Computed values

r2SCAN+rVV10 gives the reaction O-Ta(NMe2)4* + H2S → O-Ta(NMe2)3(SH)* + HNMe2 (co-reactant's ligand exchange; following O-H* + Ta(NMe2)5 → O-Ta(NMe2)4* + HNMe2; the grafted Ta is bonded to one O of the surface) on (101)-oriented alpha-cristobalite SiO2 with a silanol number of 4.9 OH/nm2 (all single silanols) (A_cell = 1.63 nm²) a product bond length r(Ta–S) for the newly formed bond of 2.48 Å.